First-principles data

Crystal, Case, Method, Remark, "Base-10 logarithm of the equilibrium fractional coverage of the intact adsorbate at 250 °C, without reactions"
"amorphous Si₃N₄ film surface with NH₂ and NH site densities of 4.3 and 4.3 nm⁻², respectively", "methoxytrimethylsilane adsorbed, 10 Pa gas pressure, 1.16 nm² cell", transition-state theory on r2SCAN+rVV10, not checked against measurements; one patch of a glass that a learned potential made; the slab has a lower form, -7.2
bare (110) face of tungsten, "trimethylaluminium adsorbed on a full inhibitor layer of acetic acid (bound by AcOH → C2H3O2* + ½ H2; 7.4 per nm²), 10 Pa gas pressure, 1.48 nm² cell", transition-state theory on r2SCAN+rVV10, not checked against measurements; with estimated vibrations, -2.3
"methylated a-SiO₂ slab modeling SiOCH, bearing 2.8 Si-CH₃ groups and 1.4 OH groups per nm²", "(benzene)(1,3-cyclohexadiene)ruthenium adsorbed, 10 Pa gas pressure, 1.45 nm² cell", transition-state theory on HSE06-D3(BJ)//r2SCAN+rVV10, not checked against measurements; one patch of a glass that a learned potential made; the slab may have a lower form, -6.5
amorphous Al₂O₃ with 7.2 OH/nm², "H2 adsorbed on a full inhibitor layer of ethanethiol (bound by EtSH + OH* → C2H5S* + H2O; 4.5 per nm²), 10 Pa gas pressure, 1.11 nm² cell", transition-state theory on rev-vdW-DF2//r2SCAN+rVV10, r2SCAN+rVV10 missed its lab check on layers' densities and losses; one patch of a glass that a learned potential made; the slab has a lower form, -8.0
bare Ru(0001), "(2,4-dimethylpentadienyl)(ethylcyclopentadienyl)ruthenium adsorbed on a full inhibitor layer of butanethiol (bound by BuSH → C4H9S* + ½ H2; 5.7 per nm²), 1.57 nm² cell, gas at 10 Pa", transition-state theory on optB88-vdW//r2SCAN+rVV10, not checked against measurements; with estimated vibrations, -9.1
amorphous HfO2 with 6.7 OH per nm², "(cyclopentadienyl)tris(dimethylamido)hafnium adsorbed on a full inhibitor layer of trimethoxy(propyl)silane (bound by Si(nPr)(OMe)3 + H* → SiC5H13O2* + CH4O; 2.5 per nm²), 1.19 nm² cell, gas at 10 Pa", transition-state theory on optB88-vdW//r2SCAN+rVV10, not checked against measurements; one patch of a glass that a learned potential made; with estimated vibrations, -7.2
"TiN (100), bare", "tricarbonyl(trimethylenemethane)ruthenium adsorbed on a full inhibitor layer of acetic acid (bound by AcOH → C2H3O2* + ½ H2; 5.6 per nm²), less one molecule per cell,, 10 Pa gas pressure, 1.78 nm² cell", transition-state theory on optB88-vdW//r2SCAN+rVV10, not checked against measurements; with estimated vibrations, -2.4